Task: estimate the r²SCAN+rVV10 result for C<sub>4</sub>H<sub>4</sub>O<sub>4</sub>N<sub>2</sub> (P2<sub>1</sub>/c, no. 14).
Answer: highest phonon frequency ω<sub>max</sub> 3229 1/cm, centroid of the phonon DOS 969 1/cm, Debye temp. (from avg. phonon frequency) 1859 K, max. phononic bandgap width 1492 1/cm, zero-point vibrational energy (ZPVE) 180.2 meV/atom and gravimetric heat capacity at constant volume (298 K) 1.06 J/g·K

Task: estimate the r²SCAN+U and HSE06 result for FeCoP<sub>4</sub>O<sub>12</sub> (C2/c, no. 15).
Answer: maximum polar LO phonon wavenumber 1365 1/cm